First-principles data

[r2SCAN+rVV10 on r2SCAN geometries] Mo (Im-3m), cleavage fracture on a (100) plane decorated with Cu_Mo substitutional defects, Cu coverage 2.52 atoms nm⁻² or 1 per 4 primitive 1×1 cells, no net cell charge, cleavage through a 1.58 Å interlayer gap (remark: not checked against measurements; r2SCAN probably overstates the clean faces' magnetism): change in rigid work of separation per Cu atom relative to the pure crystal = -2.21 eV, maximum traction under rigid separation (estimated at the r2SCAN peak-traction opening) = 40.7 GPa, estimated change in peak cohesive stress (σ_max − σ_max,pure)/σ_max,pure at the r2SCAN peak-traction opening = -8.7 %